DFT results

tsumoite (bismuth monotelluride) was studied in r²SCAN+rVV10, where its states at Fermi level with spin-orbit coupling equals 0.07 per eV per atom.
A (001)-oriented surface of Ge3 Ir1 Sr1 [I4mm] (Sr termination above Ge) was studied in r2SCAN, where its work function equals 2.33 eV.
Na on Tm's site in Na3Tm2InSe6 [C2/m] was studied in r²SCAN+rVV10 with HSE06 band edges (remark: 4f levels left out), where its transition level above valence band (-1/-2) equals 0.70 eV and its transition level below conduction band (-1/-2) equals 1.50 eV.
Within HSE06, the (116) surface of Ba2ZnF6 [I4/mmm] (ending in F over half a plane of F and Ba, from the bulk band edges) is found to have an electron affinity of 1.06 eV.
A Re vacancy (V_Re) in I4 Re6 Se7 [R3c] (18b (0.16, 0.02, 0.57)) was studied in r²SCAN+rVV10 with HSE06 band edges (remark: further charges may be stable), where its transition level above valence band (-2/-3) equals 2.42 eV and its transition level below conduction band (-2/-3) equals 0.07 eV.
Within HSE06, a S atom occupying an O lattice site adjacent to a Hf atom occupying a Ga lattice site (S_O–Hf_Ga) in β-gallium sesquioxide (remark: shallow levels aren't counted) is found to have a lowest stable charge of 1 e.
The (010) surface of Ba2CaUO6 [P21/c] (ending in O over O and Ba2CaUO2) was studied in r2SCAN, where its filled surface states above valence top equals 0.82 eV and its tensile surface stress averaged over directions equals -0.4 N/m.
Diffusion of interstitial Au in zinc blende boron nitride (-1 charge state) was studied in r2SCAN, where its migration barrier (in all three dimensions) equals 5.45 eV.